## Au3Ba2CaSn4 in P-4m2, neutral interstitial Ba, relative to the pure elements, supercell of 30 atoms
WC results
remark: doubtful: it includes the strain energy of another functional's geometry
E_form: 0.61 eV

## CuRu6Ta5 in Immm, neutral vacancy on the Ru sublattice (14-fold site), relative to the pure elements, supercell of 24 atoms
r²SCAN results
E_form: 1.50 eV

## IrZnIn2 in P63/mmc, neutral Ir-on-In antisite, 32-atom cell, from the pure elements
HSE results
remark: doubtful: it includes the strain energy of another functional's geometry
E_form: 0.50 eV

## NbS6Se2W3 in P-6m2, neutral Se-on-W antisite defect (site 2 of 2), relative to the pure elements, supercell of 36 atoms
rVV10 results
E_form: 5.23 eV

## In7P2Sb5 in Cm, neutral vacancy on the In sublattice (site 7 of 7), relative to the pure elements, supercell of 42 atoms
WC results
remark: doubtful: it includes the strain energy of another functional's geometry
E_form: 2.40 eV

## Al2NY6 in Fm-3m, neutral H at an interstitial site, relative to the pure elements, supercell of 36 atoms
LDA results
remark: doubtful: it includes the strain energy of another functional's geometry
E_form: -1.22 eV

## hcp ruthenium metal, neutral interstitial Ru, relative to the pure elements, supercell of 36 atoms
GGA-PBEsol results
E_form: 10.46 eV

## MgRa2Sb2 in Ibam, neutral vacancy on the Sb sublattice, relative to the pure elements, supercell of 30 atoms
LDA results
remark: doubtful: it includes the strain energy of another functional's geometry
E_form: 3.15 eV

## SeSi3Te3Y8 in R-3m, neutral vacancy on the Y sublattice (6-fold site), relative to the pure elements, supercell of 30 atoms
r²SCAN results
E_form: 4.42 eV

## MgCd6Se6Te in R3m, neutral Te interstitial, 42-atom cell, from the pure elements
r²SCAN+SOC results
remark: doubtful: it includes the strain energy of another functional's geometry
E_form: 1.96 eV

## ordered Sn0.5Ge0.5Se2 in Pc, neutral Se-on-Sn antisite defect, relative to the pure elements, supercell of 36 atoms
r²SCAN+D3(BJ) results
remark: doubtful: it includes the strain energy of another functional's geometry
E_form: 2.72 eV

## CdPb3SeTe3 in Pmmm, neutral vacancy on the Pb sublattice (site 2 of 2), relative to the pure elements, supercell of 32 atoms
SevenNet-0 (machine-learned potential) results
E_form: 1.20 eV

## C4HfNbTa2 in Pmm2, neutral vacancy on the Ta sublattice (site 1 of 2), relative to the pure elements, supercell of 32 atoms
r²SCAN+SOC results
remark: doubtful: it includes the strain energy of another functional's geometry
E_form: 4.93 eV

## Ba3LiO9Ru2 in P-3m1, neutral vacancy on the O sublattice (next to 1 Ru), relative to the pure elements, supercell of 30 atoms
r²SCAN+rVV10 results
E_form: 2.98 eV

## Sb2SeTe2, neutral Te-on-Se antisite defect in a sheet, relative to the pure elements, supercell of 20 atoms
r²SCAN results
E_form: 0.14 eV

## Al2As5Ga4P in R3, neutral Ga-on-P antisite defect, relative to the pure elements, supercell of 48 atoms
HSE results
remark: doubtful: it includes the strain energy of another functional's geometry
E_form: 2.88 eV

## In2Pd5Sc in I4/mmm, neutral vacancy on the In sublattice, relative to the pure elements, supercell of 32 atoms
SCAN+rVV10 results
remark: doubtful: it includes the strain energy of another functional's geometry
E_form: 1.50 eV

## PPd6Sn2 in P31m, neutral vacancy on the Pd sublattice (10-fold site), relative to the pure elements, supercell of 27 atoms
r²SCAN results
E_form: 1.15 eV

## Ga4GeSr2Zn3 in P-4m2, neutral Ge-on-Ga antisite defect (site 3 of 3), relative to the pure elements, supercell of 30 atoms
r²SCAN results
E_form: 0.17 eV

## LaScC in Pmmn, neutral Sc interstitial, 36-atom cell, from the pure elements
GGA-PBEsol results
E_form: 0.74 eV

## AlAs3Ga5P3 in P3m1, neutral vacancy on the As sublattice (site 2 of 3), relative to the pure elements, supercell of 36 atoms
GGA-PBEsol results
remark: doubtful
E_form: 3.05 eV

## Pd6Sn2Te in P-62m, neutral vacancy on the Sn sublattice, relative to the pure elements, supercell of 27 atoms
GGA-PBEsol results
remark: doubtful
E_form: 2.32 eV

## Y3Zn in P4/mmm, neutral O at an interstitial site, 32-atom simulation cell, Y-rich chemical potentials
r²SCAN results
E_form: -6.19 eV

## Au2CuPd5 in Pbam, neutral vacancy on the Pd sublattice (site 1 of 3), relative to the pure elements, supercell of 32 atoms
r²SCAN results
E_form: 1.22 eV